## hexagonal GeO2, Y_Ge-H_i pair, charge 0, atom: O with 1 H at 0.99 Å, 1 Ge at 1.80 Å and 1 Y at 2.30 Å, 1.0 Å from the defect
r2SCAN results
QTAIM atomic charge of O in the ground state: -1.31 e
change in O Bader charge relative to the perfect crystal: -0.05 e

## amorphous In-Ga-Zn-O (In:Ga:Zn = 2:1:3), Zn atom (bonded to 4 O; 3.84 Å from the defect) at an O vacancy holding one H (charge -1; as H on metal; the missing O was bonded to 3 In and 1 Zn; nearest metals In at 2.0 Å, In at 2.1 Å, Zn at 2.4 Å, Zn at 3.2 Å and Zn at 3.2 Å)
r2SCAN results
remark: such values missed their lab check; a learned potential made the glass; it may ionize in a larger cell; metals trap two of the electrons, and in HSE06 such forms are almost never as stable as charge +1; includes a lasting rearrangement of the glass
C_Q (e²qQ/h) of ⁶⁷Zn: 21.8 MHz
EFG asymmetry parameter η: 0.04

## amorphous In-Ga mixed oxide with a molar In-to-Ga ratio of 3:1, O atom (bonded to 2 In and 1 Ga; 3.12 Å from the defect) at an O vacancy with one H 2.6 Å away (charge -1; as H on metal; the missing O was bonded to 3 In; the metals nearest to the vacant site are In at 1.6 Å, In at 2.2 Å, In at 2.5 Å, In at 2.8 Å and Ga at 3.0 Å)
r2SCAN results
remark: such values missed their lab check; a learned potential made the glass; it may ionize in a larger cell; metals trap two of the electrons, and in HSE06 such forms are almost never as stable as charge +1
¹⁷O C_Q: 6.25 MHz
EFG asymmetry parameter η: 0.14

## zinc-blende AlAs (space group F-43m), O on As's site next to a vacancy of Al, charge 0, C3v symmetry, local vibrational mode: the highest of 5, 2-fold degenerate
RPBE at r2SCAN's lattice results
remark: the ground state's spin is unsure
harmonic frequency calculated in the 64-atom host supercell with one k-point: 470 cm-1

## encounter complex for gas-phase conversion of Al(C2H5)2Cl and Zn(C2H5)2 into Al(C2H5)3 and Zn(C2H5)Cl by ligand exchange, spin singlet
r2SCAN-D4//ωB97X-D3(BJ) results
remark: not checked against measurements
H − H(separated reactants) at 298 K: -62.7 kJ/mol

## 4H-SiC, Mg_Si-Si_C pair, 4H polytype, charge +1, spin 1/2, on the hexagonal site of Si and the quasi-cubic site of C, about Cs symmetry, nucleus: Si with 3 Si at 2.30 to 2.47 Å, 2 C at 2.31 to 2.33 Å and 1 Mg at 2.46 Å, part of the defect and with the most spin
r2SCAN on HSE06 geometries results
remark: this charge is never the stable one; the isotropic part lacks core polarization
isotropic part of the ²⁹Si hyperfine tensor: 30.9 MHz
anisotropic ²⁹Si hyperfine constant b (A∥ = a + 2b): -22.0 MHz

## amorphous In-Zn mixed oxide with a molar In-to-Zn ratio of 1:5, O atom (bonded to 4 Zn; 3.21 Å from the defect) at interstitial H (charge +1; as a hydroxyl; nearest metals Zn at 2.4 Å, Zn at 2.5 Å, Zn at 2.5 Å, Zn at 2.6 Å and Zn at 2.6 Å)
HSE06 on r2SCAN geometries results
remark: such values missed their lab check; a learned potential made the glass; includes a lasting rearrangement of the glass; the sign means little, as η is near 1
¹⁷O C_Q: 2.54 MHz

## aqueous-phase scission of the aluminum–nitrogen bond in Al(OH)F(H2O)-NHAl(OH)2(H2O) (a molecular model for AlN) by the HF2⁻ ion, microsolvated by 3 extra waters, 1 mol/L etchant, metal binds the entering ligand first
LC-ωPBE-D3(BJ)/SMD//B3LYP-D4 results
remark: this method missed its lab check; includes the metal's uptake of water; the metal may hold too few waters; forms with a further bridge, which can be much lower, were left out
relative Gibbs energy of the pre-reactive complex (25 °C, separated reactants as zero): -17.4 kJ/mol
free energy of TS1 (Al–F formation with H transfer) relative to the isolated reactants at 25 °C: 19.4 kJ/mol
Gibbs free energy at 25 °C of intermediate Int1 (after the metal binds a new ligand other than water, before bond cleavage) referenced to the infinitely separated reactants: -40.2 kJ/mol
ΔG_TS2 relative to the free reactants (Al-F bond forming, T = 25 °C): -6.4 kJ/mol
G(INT2) − G(separated reactants) at 25 °C (bond intact, new non-aqua ligand on the metal): -59.0 kJ/mol
relative free energy of the product complex (PC) at 25 °C, with the sum of the isolated reactants set to zero: -89.7 kJ/mol

## GaN, Be_Ga-Be_Ga pair, charge -1, Cs symmetry, local vibrational mode: the 2nd highest of 9
r2SCAN results
remark: may lie within the host's longitudinal optical band
ν_harm: 765 cm-1

## protonolysis reaction RuCl3I(g) + HI(g) → RuCl2I2(g) + HCl(g)
ωB97X-D3(BJ) results
remark: a ground state's spin is unsure
reacting Ru-Cl bond length in reactant 1: 2.16 angstrom
MBO(Ru–Cl) for the reacting bond in the first reactant: 1.09
q(Ru) (Hirshfeld, reactant 1): 0.44 e

## amorphous In-Ga-Zn-O (In:Ga:Zn = 3:2:1), O atom (bonded to 2 In and 1 Ga; to 2 In and 2 Ga without the defect; 3.34 Å from the defect) at an O vacancy (charge +2; the missing O was bonded to 3 In; nearest metals In at 2.0 Å, In at 2.3 Å, In at 2.4 Å, Ga at 3.1 Å and Ga at 3.4 Å)
r2SCAN results
remark: not checked against measurements; a learned potential made the glass; without the cell's charged background, about 0.2 eV higher per unit of positive charge; with the core hole its sign may differ
initial-state chemical shift of the O 1s binding energy from its mean in the defect-free film: 0.03 eV
initial-state ΔBE(O 1s) vs. the same atom without the defect: -0.09 eV

## bare CoSi2(111), ending in a Si-Co-Si trilayer, ordered monolayer of the phosphonic acid C12H27O3P (R-PO(OH)2 → RPO3H* + ½ H2, R = dodecyl)
rev-vdW-DF2 results
remark: not checked against measurements; a small difference, which magnifies errors; at one density or more, a proton has passed between the heads, so the equation gives their average form; at one density or more, includes a rearrangement of the surface
differential reaction energy per molecule from 3.28 to 4.10 molecules/nm² (negative = favorable): -3.5 eV